HCl/a-InGaZnO4 (coverage 7.7 nm⁻², clean starting surface), 1.16 nm² cell; HSE06//r²SCAN+rVV10 (remark: a rebuilt layer, which a real surface needn't reach; one patch of a glass that a learned potential made); shift of the vacuum level from the unmodified surface, relative to the potential deep in the slab 0.04 eV
gas-phase dissociative ionization e⁻ + Zn(SiMe3)2 → Zn(SiMe3)⁺ + SiMe3 + 2 e⁻; PBE0-D3(BJ)//ωB97X-D3(BJ) (remark: not checked against measurements); thermochemical threshold Eth(0 K) 8.51 eV
gallium antimonide (F-43m, No. 216), 90° partial dislocation of Shockley type, Burgers vector 1/6⟨112⟩, line along ⟨110⟩, glide plane (111), core structure: glide set, with the single-period reconstruction, dipole array with cores 21 Å apart; HSE06 on r²SCAN geometries (remark: this method missed its lab check; the cell has little or no gap, so it may not be converged; an electronic state is unsure); E_HOMO − E_VBM(bulk) over both dislocation cores, with bulk Eg = 0.78 eV 0.04 eV; lowest empty electronic level of the two cores, referenced to the bulk Ev (Eg,bulk = 0.78 eV) 0.09 eV
β-Si3N4(0001) with 6.0 OH and 6.0 NH per nm², etch step (*N)SiF3 + HCl(g) → *NH + SiClF3(g) (HCl breaking the last Si-N back bond; once the site has reacted with 2 HF), 1.50 nm² cell; HSE06-D3(BJ)//r²SCAN+rVV10 with a CCSD(T) cluster correction (remark: r2SCAN+rVV10 missed its lab check on barriers; the reference surface relaxed to a lower form; the surface is metastable, as it has a lower form); E(TS) − E(adsorbed reactants) 1.24 eV; saddle-point energy relative to the separated-reactant asymptote 0.81 eV; E(TS) − E(adsorbed products) 1.26 eV
gaseous RuCl2(CO), name: carbonyldichlororuthenium; ωB97X-D3(BJ); distance from central Ru to ligand Cl 2.250 Å; ruthenium–carbon distance 1.816 Å; angle between the Ru–C and Ru–Cl bonds 97 degrees; Cl–Ru–Cl interatomic angle 165 degrees
aluminum antimonide, H_Sb center, charge -2, H relaxed off the site, like an interstitial beside a vacancy, no free-carrier scattering, 1e20 defects/cm³; HSE06 (partly with r²SCAN force constants) + T-matrix and Boltzmann transport (remark: the same calculation in r2SCAN missed its lab check on dopants that give free carriers; the defect's scattering is probably a little low; from a small supercell, whose images affect the defect strongly; rough, as an atom is too loosely held to be harmonic); avg. phonon-defect scattering rate (ΔIFC only, f = 0.5 THz) 26 ns⁻¹; avg. phonon-defect scattering rate (ΔIFC only, f = 1 THz) 270 ns⁻¹; avg. phonon-defect scattering rate (ΔIFC only, f = 1.5 THz) 96 ns⁻¹; avg. phonon-defect scattering rate (ΔIFC only, f = 2 THz) 85 ns⁻¹; avg. phonon-defect scattering rate (ΔIFC only, f = 3 THz) 96 ns⁻¹
monoclinic P21/c Hf0.5Zr0.5O2 co-doped with Y (12.5%) and Nb (12.5%) on the cation sublattice, stress-free, one quasi-random Hf12Zr12Y4Nb4O64 cell; r²SCAN+rVV10; CN_eff(Y) 6.7; average bond distance of Y to its bonded neighbors 2.246 Å; CN_eff(Hf) 6.7; average bond distance of Hf to its bonded neighbors 2.131 Å; CN_eff(Zr) 6.7; average bond distance of Zr to its bonded neighbors 2.140 Å
amorphous SiO2 with 4.1×10¹⁴ OH/cm², reaction O-H* + HfCl4 → O-HfCl3* + HCl at a full inhibitor layer of CF3COOH (bound by CF3COOH + OH* → C2O2F3* + H2O; 3.4 per nm²), 1.45 nm² cell, gas at 10 Pa; transition-state theory on HSE06-D3(BJ)//r²SCAN+rVV10 (remark: not checked against measurements; one patch of a glass that a learned potential made; the slab has a lower form; with estimated vibrations); log₁₀ of the net reaction rate per surface site (s⁻¹) at 150 °C, side reactions ignored -10.7; log₁₀ of the net reaction rate per surface site (s⁻¹) at 250 °C, side reactions ignored -8.8; log₁₀ of the net reaction rate per surface site (s⁻¹) at 350 °C, side reactions ignored -7.5
Si(100)-(2×1) with two H per dimer, one on each dimer atom, reaction HfCp2Me2 → Hf(C5H5)2Me* + Me* (opening one of the surface's Si-Si bonds; HfCp2Me2 = bis(cyclopentadienyl)dimethylhafnium), 1.18 nm² cell, gas at 10 Pa; transition-state theory on r²SCAN+rVV10 (remark: this method missed its lab check on sticking probabilities; a lower path may exist; with estimated vibrations); base-10 logarithm of the Arrhenius A factor for reaction from the adsorbed precursor state in s⁻¹ at 250 °C 11.3; decadic logarithm of the rate coefficient in s⁻¹ for reaction out of the adsorbed state at 250 °C -9.3
amorphous In-Ga-Zn oxide (In:Ga:Zn = 4:2:3), In atom (bonded to 5 O; 2.75 Å from the defect) at interstitial H (charge -1; as a hydroxyl; nearest metals Zn at 2.5 Å, In at 2.7 Å, In at 2.7 Å, In at 2.9 Å and Ga at 3.1 Å); HSE06 on r²SCAN geometries (remark: such values missed their lab check, which had only other elements; a learned potential made the glass; it may ionize in a larger cell; metals trap two of the electrons, and in HSE06 such forms are almost never as stable as charge +1); ¹¹⁵In C_Q 230 MHz
gaseous TiCp(NH2)⁻, doublet, anion of: amido(cyclopentadienyl)titanium; ωB97X-D3(BJ) (remark: a ground state's spin is unsure; more diffuse functions might bind the anion more; the ion is at best metastable); ZPE correction 2.916 eV
bare Mo(110), reaction Mo(CO)6 → Mo(CO)6* (between the inhibitors) at a full inhibitor layer of butylamine (bound by BuNH2 → C4H10N* + ½ H2; 5.9 per nm²), less one molecule per cell,, 1.54 nm² cell, gas at 10 Pa; transition-state theory on rev-vdW-DF2//r²SCAN+rVV10 (remark: not checked against measurements; from a constrained structure, not a true saddle; its electronic state is in doubt; the top may be a constrained point on the way into the layer; with estimated vibrations); log₁₀ of the net reaction rate per surface site (s⁻¹) at 150 °C, side reactions ignored -19.6; log₁₀ of the net reaction rate per surface site (s⁻¹) at 250 °C, side reactions ignored -16.5; log₁₀ of the net reaction rate per surface site (s⁻¹) at 350 °C, side reactions ignored -14.3
pristine Ru(0001), (cyclopentadienyl)tris(dimethylamido)hafnium adsorbed on a full inhibitor layer of butylamine (bound by BuNH2 → C4H10N* + ½ H2; 2.5 per nm²), 1.57 nm² cell, gas at 10 Pa; transition-state theory on optB88-vdW//r²SCAN+rVV10 (remark: not checked against measurements; with estimated vibrations); log10(equilibrium coverage) of the molecularly adsorbed species at 250 °C, as a fraction of sites and with reactions neglected -5.6
Si44N62H26 model of a-SiN:H with 20% hydrogen content, reaction Si-N + H2 → Si-H + H-N of one molecule with one Si-N bond, at one 1.75 Å bond picked for a low transition state, with the attacked Si bonded to 4 N, and the leaving N to 3 Si at angles of 116° and 133° to the bond; r²SCAN+rVV10 (remark: barely checked against measurements; the glass is a bond-switching model; other bonds change too; probably about 0.2 eV too low, to judge by coupled cluster on molecules; the attacked bond doesn't fully break); saddle-point energy (isolated molecule + pristine glass taken as zero) 1.22 eV; Ea (from the molecule's lowest state next to the bond) 1.17 eV
amorphous Al2O3 with 7.2×10¹⁴ OH/cm², reaction O-H* + Si2H6 → O-SiH3* + SiH4, 1.11 nm² cell, gas at 10 Pa; transition-state theory on rev-vdW-DF2//r²SCAN+rVV10 (remark: this method missed its lab check on sticking probabilities; one patch of a glass that a learned potential made; other bonds change too; the slab has a lower form); log10(k_rev/s⁻¹) at 250 °C -7.5; log10 of the reaction probability per surface collision at 250 °C -9.2
HF adsorbed at 2.3 nm⁻² on hydroxylated bixbyite In2O3(111) bearing 3.4 bridge-bonded OH per nm², removal of one surface atom as InF3(g), 1.78 nm² cell; rev-vdW-DF2//r²SCAN+rVV10 (remark: not checked against measurements; a rebuilt layer, which a real surface needn't reach; an upper bound); energy required for removal at the least strongly held site found, any ligands being taken from the surface 5.97 eV